Simulation summary

Calculations on a V_Hf[0] center in trigonal hafnium niobium chromium nitride (HfNbCrN3) (P3m1, no. 156) (24-atom cell, from the pure elements) with PBE (remark: doubtful: the cells may differ in a second way, such as a distortion that only some of them made, so their differences needn't come from the stated change) yield an energy of formation of 1.63 eV.